Al$_4$As$_4$CdS [#160], +0.75% (0001) biaxial strain by PET-MAD-S 1.6 (machine-learned potential) => strain-induced change in total energy 1.149 meV atom⁻¹, average in-plane stress (tensile positive) 1.043 GPa